reaction Ru(MeCp)2* → Ru(cyclo[C(CH2)CHCHCHCH])(MeCp)* + H* on Ru(0001) precovered with 7.5 NH per nm², 1.59 nm² cell
functional: harmonic transition-state theory on r2SCAN+rVV10//rev-vdW-DF2
remark: the same calculation in rev-vdW-DF2 missed its lab check on clean surfaces' barriers; the layer has a lower arrangement that the search missed; any barrier to entering the layer is left out; may be too fast, as any rise to the separated fragments isn't counted
log10 of the probability of reaction per impinging gas molecule at 300 °C, provided the layer does not block it: -0.5

the reaction (CH3)2NNH2* → N(CH3)2* + NH2* on Mo(110) precovered with 2.9 (CH3)3CN per nm², 1.75 nm² cell
functional: harmonic transition-state theory on r2SCAN+rVV10//rev-vdW-DF2
remark: the same calculation in rev-vdW-DF2 missed its lab check on clean surfaces' barriers; any barrier to entering the layer is left out; may be too fast, as any rise to the separated fragments isn't counted
log10 of the probability of reaction per impinging gas molecule at 300 °C, provided the layer does not block it: -3.0